Computed values

| compound | symmetry | functional | theoretical monolayer band gap [eV] |
|---|---|---|---|
| BaPbI$_{4}$ | C2/m | DFT-HSE06 | 3.65 |